Simulation summary

Compound  Symmetry  System  Method  Remark  Result
Ni2Al3  P-3m1  V migration by the vacancy mechanism, on Ni's site, paired with a vacancy of Ni  r2SCAN meta-GGA  -  Bader charge of V in the lowest-energy configuration 0.14 e; magnetic moment of V in the lowest-energy state 1.88 Bohr magnetons; relaxation volume in the lowest-energy state 4.3 Å^3; shortest V–Al interatomic distance in the most stable configuration 2.54 Å; shortest V–Ni interatomic distance in the most stable configuration 2.76 Å
reaction Ti(CH3NCH2)(N(CH3)2)3* → Ti(N(CH3)2)3* + CH3NCH2* on Si/Ti-terminated Ti5Si3(0001)  -  -  optB88-vdW//rev-vdW-DF2  the same calculation in rev-vdW-DF2 missed its lab check; the program warned about an electronic state; no saddle, as the path falls straight to the products  barrier along the proposed path, relative to the adsorbed reactant 0.10 eV
cyclo[C(CH2)CHCHCHCH](ads) + O(ads) → cyclo[C(CH)CHCHCHCH](ads) + OH(ads) on Ir(100)  -  -  optB88-vdW//rev-vdW-DF2  the same calculation in rev-vdW-DF2 missed its lab check  activation energy relative to the separately adsorbed reactants 1.32 eV
diffusive transport of sulfur along the Rh(111)/TiN(111) coincidence interface (TiN terminated by Ti)  -  matched at 16:13 surface cells, rotated by 13.9°, TiN strained by -0.4% and -0.4%  GGA-PBEsol  the same calculation in r2SCAN missed its lab check; an idealized interface; may depend on the cell's width  total activation energy for diffusion along [-101] 2.86 eV; total activation energy for diffusion along [1-21] 2.86 eV; activation energy in the easiest direction minus the bulk value 0.36 eV; lowest grain-boundary diffusion activation energy relative to bulk, including the segregation energy -0.50 eV